Computed values

1. BaCa7Sn16O40 (Fmm2): hybrid DFT (HSE06) average volume per atom 14 Å3/atom
2. Zr2F (P-3m1): DFT (r2SCAN) average volume per atom 17 Å3/atom
3. In24VAs7O56 (C2): DFT (r2SCAN) average volume per atom 11 Å3/atom
4. Mg3ZnTe4 (P-43m): r²SCAN+rVV10 average volume per atom 32 Å3/atom